Calculated properties

Formula; Symmetry; Functional; Result
Ir5Sn7; I4mm; r2SCAN; "rms displacement along one axis at 0 K (Ir) 0.030 Å; rms displacement along one axis at 0 K (Sn) 0.034 Å"
melilite-type Ba2FeGe2O7; -; r2SCAN+U; "rms displacement along one axis at 0 K (Ba) 0.039 Å; rms displacement along one axis at 0 K (Fe) 0.046 Å; rms displacement along one axis at 0 K (Ge) 0.038 Å; rms displacement along one axis at 0 K (O) 0.063 Å"
h-lithium manganese borate; -; r2SCAN+U; "rms displacement along one axis at 0 K (Li) 0.079 Å; rms displacement along one axis at 0 K (Mn) 0.045 Å; rms displacement along one axis at 0 K (B) 0.053 Å; rms displacement along one axis at 0 K (O) 0.058 Å"
Fe2O2(TeO3); P21/c; r2SCAN+U; "rms displacement along one axis at 0 K (Fe) 0.039 Å; rms displacement along one axis at 0 K (Te) 0.033 Å; rms displacement along one axis at 0 K (O) 0.056 Å"
B19 WIr; Pmma; r2SCAN; "rms displacement along one axis at 0 K (W) 0.026 Å; rms displacement along one axis at 0 K (Ir) 0.025 Å"
strontium platinum indium oxide Sr2PtInO6; P21/c; r2SCAN; "rms displacement along one axis at 0 K (Sr) 0.041 Å; rms displacement along one axis at 0 K (Pt) 0.025 Å; rms displacement along one axis at 0 K (In) 0.032 Å; rms displacement along one axis at 0 K (O) 0.060 Å"
defect chalcopyrite mercury gallium selenide; -; r2SCAN+rVV10; "rms displacement along one axis at 0 K (Hg) 0.043 Å; rms displacement along one axis at 0 K (Ga) 0.045 Å; rms displacement along one axis at 0 K (Se) 0.044 Å"
Sr2ScMoO6; P21/c; r2SCAN+U; "rms displacement along one axis at 0 K (Sr) 0.042 Å; rms displacement along one axis at 0 K (Sc) 0.039 Å; rms displacement along one axis at 0 K (Mo) 0.030 Å; rms displacement along one axis at 0 K (O) 0.060 Å"
K3Ho(PO4)2; P21/m; r2SCAN; "rms displacement along one axis at 0 K (K) 0.058 Å; rms displacement along one axis at 0 K (Ho) 0.032 Å; rms displacement along one axis at 0 K (P) 0.040 Å; rms displacement along one axis at 0 K (O) 0.061 Å"
strontium rhodium iridium oxide Sr2RhIrO8; P-1; r2SCAN; "rms displacement along one axis at 0 K (Sr) 0.041 Å; rms displacement along one axis at 0 K (Rh) 0.032 Å; rms displacement along one axis at 0 K (Ir) 0.028 Å; rms displacement along one axis at 0 K (O) 0.059 Å"
EuFeTeO6; P-31c; r2SCAN+U; "rms displacement along one axis at 0 K (Eu) 0.033 Å; rms displacement along one axis at 0 K (Fe) 0.039 Å; rms displacement along one axis at 0 K (Te) 0.029 Å; rms displacement along one axis at 0 K (O) 0.056 Å"
rubidium erbium oxide RbErO2; R-3m; r2SCAN; "rms displacement along one axis at 0 K (Rb) 0.046 Å; rms displacement along one axis at 0 K (Er) 0.030 Å; rms displacement along one axis at 0 K (O) 0.056 Å"
KGe3As3; Pnma; r2SCAN+rVV10; "rms displacement along one axis at 0 K (K) 0.070 Å; rms displacement along one axis at 0 K (Ge) 0.044 Å; rms displacement along one axis at 0 K (As) 0.044 Å"
Li2Mg2Si4O11; P-1; r2SCAN; "rms displacement along one axis at 0 K (Li) 0.096 Å; rms displacement along one axis at 0 K (Mg) 0.053 Å; rms displacement along one axis at 0 K (Si) 0.041 Å; rms displacement along one axis at 0 K (O) 0.057 Å"
Mo2GaC MAX phase; -; r2SCAN; "rms displacement along one axis at 0 K (Mo) 0.033 Å; rms displacement along one axis at 0 K (Ga) 0.043 Å; rms displacement along one axis at 0 K (C) 0.053 Å"
calcium vanadium fluoride CaVF4; I41md; r2SCAN+U; "rms displacement along one axis at 0 K (Ca) 0.049 Å; rms displacement along one axis at 0 K (V) 0.043 Å; rms displacement along one axis at 0 K (F) 0.067 Å"